Computed values

[PBE+D3] In2TeS, isolated sheet (remark: doubtful: it includes the strain energy of another functional's geometry): enthalpy of mixing from the two-dimensional end members InS and InTe of the same structure type = 4.168 meV/atom